DFT results

Task: estimate the DFT-PBEsol result for Ag3PtGa3Ge2 (#189).
Answer: formation enthalpy 0.0 eV per atom

Q: What does RPA@r²SCAN give for K2AlH5 (#123)?
A: The formation enthalpy is -0.3 eV per atom.

Task: estimate the DFT-PBEsol result for cubic perovskite TlNiF3 (Pm-3m) (remark: not the ground state).
Answer: formation enthalpy -1.6 eV per atom

Task: estimate the DFT-PBEsol result for MnPt2 (#141).
Answer: calculated band gap 0.0 eV